compound, system, method, remark, result
adsorbed SiCl2CH3 on the Si-terminated (011) surface of MnP-type RhSi (axis convention b < a < c), -, rev-vdW-DF2, "this method missed its lab check; some starts fell apart, so it may be short-lived", "formation energy (gas-phase reference states: CH4, SiH4, HCl, H2) -2.60 eV"
clean copper (111) surface, "RuO4 adsorbed on a full inhibitor layer of ethanethiol (bound by EtSH → C2H5S* + ½ H2; 6.1 per nm²), less one molecule per cell,, 1.48 nm² cell", transition-state theory on r2SCAN+rVV10, "not checked against measurements; the inhibitors move aside, over an unknown barrier; with estimated vibrations", "activation energy of non-dissociative desorption at 250 °C (Arrhenius) 3.00 eV; log₁₀ of the Arrhenius prefactor for desorption of the intact molecule, in s⁻¹, at 250 °C 17.0; common logarithm of k_des in s⁻¹ for the molecularly adsorbed species leaving intact at 150 °C -18.8; common logarithm of k_des in s⁻¹ for the molecularly adsorbed species leaving intact at 250 °C -11.9; common logarithm of k_des in s⁻¹ for the molecularly adsorbed species leaving intact at 350 °C -7.3"
Ga-doped SrHfO3 perovskite with 1 Ga on Hf sites and 1 interstitial hydrogen per 8 f.u., "lowest arrangement found, stress-free, space group P1, pseudocubic axes a ≤ b ≤ c, single domain at 0 K and fixed strain", r2SCAN+rVV10 with PBEsol's Born charges and ε∞, this method missed its lab check, ⟨εs⟩ 26.7; εa(0) 25.1; static dielectric constant along b 26.0; static relative permittivity along the c axis 28.8
low-density amorphous structure of InGaZnO4 at 5.53 grams per cubic centimetre, "O atom (bonded to 3 In and 1 Zn; 3.81 Å from the defect) at interstitial H (charge +1; as a hydroxyl; nearest metals Zn at 2.4 Å, In at 2.6 Å, In at 2.7 Å, Ga at 2.9 Å and In at 3.4 Å)", LAK on r2SCAN geometries, such values missed their lab check; a learned potential made the glass; includes a lasting rearrangement of the glass, oxygen-17 quadrupolar coupling C_Q -2.97 MHz